When a Lu dopant on a Hf site next to an In dopant on a Hf site in monoclinic hafnia (defect charge -1, electron spin 1/2, point symmetry ~C1) is calculated with DD-PBE0 on HSE06 geometries (remark: this charge is never the stable one), the N↑ − N↓ summed over all Hf atoms is -0.02 electrons, the N↑ − N↓ summed over all In atoms is 0.00 electrons, the N↑ − N↓ summed over all Lu atoms is 0.00 electrons and the N↑ − N↓ summed over all O atoms is 1.02 electrons.